Task: estimate the GGA-PBEsol result for SrAu<sub>2</sub>In (R-3m).
Answer: c<sub>13</sub> 33.22 GPa, c<sub>33</sub> 46.50 GPa, c<sub>44</sub> 21.49 GPa, intraband plasma frequency ω<sub>p</sub> (isotropic average) 6.407 eV, ħω_p,ab 7.202 eV and Drude ħω_p (c-axis component) 4.402 eV